DFT results

- HfMn3Mg8 (space group P3m1): r2SCAN ΔEf 0.28 eV/atom
- HfSnS3Te (space group P3m1): LDA (remark: doubtful: it includes the strain energy of another functional's geometry) ΔEf -0.93 eV/atom
- Cr2Re3 (space group P4/mmm): SCAN (remark: doubtful: it includes the strain energy of another functional's geometry) ΔEf 0.01 eV/atom
- HfZn3Ga3 (space group R-3m): PET-MAD-S 1.6 (machine-learned potential) ΔEf -0.18 eV/atom
- K2TeAt6 (space group I4/m): HSE06 ΔEf -1.05 eV/atom
- CoSbS3 (space group C2/m): PET-OMat-S (machine-learned potential) (remark: doubtful: it includes the strain energy of another functional's geometry) ΔEf -0.15 eV/atom
- In5Sn3 (space group P4/mmm): HSE06 (remark: doubtful: it relaxed to a cell whose proportions differ from the given one's by over 8%) ΔEf 0.05 eV/atom
- BiSnCuSb (space group Pm): PBEsol ΔEf 0.19 eV/atom
- TaWN2 (space group P-3m1): WC ΔEf -0.97 eV/atom
- Al3Co4W (space group I4/mmm): PET-OMat-S (machine-learned potential) ΔEf -0.41 eV/atom
- Bi3Ba6Se2 (space group I4/mmm): PBEsol ΔEf -1.16 eV/atom
- TaSSe (space group R3m): optB88-vdW ΔEf -1.07 eV/atom
- barium cuprate (space group P4/nmm): LDA (remark: doubtful: it includes the strain energy of another functional's geometry) ΔEf -1.83 eV/atom
- Zr2Ti3SSe9 (space group P3m1): r2SCAN+D3(BJ) ΔEf -1.41 eV/atom
- Ge6SSe2Te3 (space group C2/m): LDA (remark: doubtful: it includes the strain energy of another functional's geometry) ΔEf -0.16 eV/atom
- NiCuLuBaO5 (space group P4mm): LDA ΔEf -2.23 eV/atom